At the LDA level, ScIn3Ti2Zn2N2 (space group Fmmm) (remark: doubtful: it includes the strain energy of another functional's geometry) shows a formation energy referenced to the P4/mmm phases of Sc2TiZnN and In2TiZnN of -23.47 meV per atom.